crystal	space group	system	lab value	theory	remark	result
Ta12Nb3Hg3N7(0001) surface	P-31m, no. 162	-	-	r²SCAN	on (0001), next to Hg	activation barrier E_a for dissociative adsorption of H2(g) calculated with the r2SCAN functional 1.23 eV; r²SCAN transition state energy for dissociative chemisorption of H2 1.23 eV; r2SCAN dissociative adsorption energy of H2 (adjacent fragments) 0.71 eV
LuHf2Pt3Sn2Bi	P-4m2, no. 115	-	-	r²SCAN	-	calculated E_gap 0.34 eV
Sr3TaO6	P21/c	-	-	r²SCAN	-	shear modulus 46 GPa; Young's modulus of elasticity 120 GPa
CsTi2As2O	Pmmn, no. 59	-	-	r²SCAN	-	shear modulus 13 GPa; Young's modulus of elasticity 34 GPa
ordered Sn0.8Ge0.2O(001) surface	P4/n, no. 85	-	-	r²SCAN	-	γ_surf 0.11 J/m^2
K2Cr2AsS3	R-3m, no. 166	-	-	r²SCAN	-	formation enthalpy -0.96 eV/atom
SrTh3Sb2	P4/nmm, no. 129	-	-	r²SCAN+rVV10	-	magnetization M 0.00 μB per atom
MgFeO2	Pmma, no. 51	neutral Fe vacancy	-	r²SCAN+U	-	ΔM_tot per vacancy 6 Bohr magnetons
RbSc2Ti3N6	P21/m, no. 11	-	-	r²SCAN	-	magnetization M 0.00 μB per atom
SrLa2O4	I-42d, no. 122	-	-	r²SCAN	-	formation enthalpy -3.42 eV/atom
Cs3Ga3Te2S4	C2/c, no. 15	-	-	r²SCAN+rVV10	-	shear modulus 7 GPa; Young's modulus of elasticity 18 GPa
Ba8La6H32Se	R-3, no. 148	-	-	r²SCAN+rVV10	-	formation enthalpy -0.75 eV/atom
HfRe(310) surface	Pm-3m, no. 221	-	-	GGA-PBEsol	-	work function Φ 3.84 eV
GeSb2Te4	R3m, no. 160	-	GeSb2Te4 (stable, layered, R-3m): density 6.467 g/cm³ (calculated from lattice parameters)	r²SCAN+rVV10	-	density 6.30 g/cm^3; formation energy ΔE_cp relative to the most competing phases 15 meV per atom; cohesive energy (E_coh) 2.91 eV/atom
Hf2Re(001) surface	Cmcm, no. 63	-	-	r²SCAN	-	γ_surf 2.28 J/m^2
TaNb	Cmmm	(010) surface	-	r²SCAN	-	γ_surf 2.38 J/m^2
SrPbTi2O6	I4mm, no. 107	-	-	r²SCAN	-	magnetization M 0.00 μB per atom
Li2Sr4(O2)5(30-2) surface	P21/c, no. 14	-	-	r²SCAN	-	γ_surf 0.43 J/m^2
Ba2HgTeO6	C2/m	-	-	DD-RSH-CAM with spin-orbit coupling	-	calculated E_gap 3.05 eV
CsCuMo3O10	P21/m, no. 11	-	-	r²SCAN+U	-	formation enthalpy -1.87 eV/atom
Y2(CN2)3	C2/m, no. 12	-	-	HSE	-	calculated minimum direct band gap 3.77 eV
La2Bi3RhTe9	P31m, no. 157	-	-	HSE	-	calculated minimum direct band gap 1.13 eV
BiGa3O6F2	Cmmm, no. 65	-	-	optB86b-vdW	-	formation enthalpy -1.82 eV/atom
MgCoSc2SbI4	P3m1, no. 156	-	-	r²SCAN+rVV10	-	density 4.99 g/cm^3; formation energy ΔE_cp relative to the most competing phases 24 meV per atom; cohesive energy (E_coh) 3.73 eV/atom
mcbirneyite (Cu3V2O8)	-	(012)-oriented surface	-	r²SCAN+U	-	γ_surf 0.82 J/m^2
LiBaSrBiSe	P4/nmm, no. 129	-	-	r²SCAN	-	shear modulus 23 GPa; Young's modulus of elasticity 56 GPa
Ti8C7	P4332, no. 212	-	-	r²SCAN	-	density 4.76 g/cm^3; formation energy ΔE_cp relative to the most competing phases -9 meV per atom; cohesive energy (E_coh) 7.04 eV/atom; D(E_F) 0.30 per eV per atom
VCr2C2H	P-3m1, no. 164	-	-	r²SCAN	-	shear modulus 115 GPa; Young's modulus of elasticity 287 GPa
Ca6La14BeSn7O42	R3, no. 146	-	-	HSE	-	mean atomic volume 14.3 A^3/atom
BaIrTe3	Pnma, no. 62	-	-	r²SCAN	-	bulk modulus K 42 GPa
GaSb2	R3m, no. 160	-	-	r²SCAN+rVV10	-	density 5.90 g/cm^3; formation energy ΔE_cp relative to the most competing phases 77 meV per atom; cohesive energy (E_coh) 2.94 eV/atom
Rb16W7O29	P1, no. 1	-	-	r²SCAN	-	mean atomic volume 21.9 A^3/atom